Simulation summary

[LAK ΔSCF on r²SCAN geometries] amorphous InGaZnO4 of low density (5.53 g/cm³), In atom (with a share of the trapped electrons; neighbours O at 2.05, 2.14 and 2.18 Å; nearest metal In at 2.93 Å; 2.65 Å from the defect) at an O vacancy holding one H (charge -1; as H on metal; the missing O was bonded to 3 In and 1 Ga; nearest metals Ga at 2.0 Å, In at 2.2 Å, In at 2.3 Å, In at 2.7 Å and In at 3.0 Å) (remark: not checked against measurements; a learned potential made the glass; metals trap two of the electrons, and in HSE06 such forms are almost never as stable as charge +1; without the cell's charged background, about 0.2 eV higher per unit of positive charge): In 3d XPS binding energy shift vs. the mean over In atoms in the defect-free film = -0.22 eV